Si (silicon), substitutional Ag, charge -2, spin 1/2, about C1 symmetry, nucleus: Si with 4 Si at 2.36 to 2.37 Å, 3.85 Å from the atom with the most spin by DD-PBE0 on HSE06 geometries → spin density integrated over the atom's Voronoi cell 0.033 electrons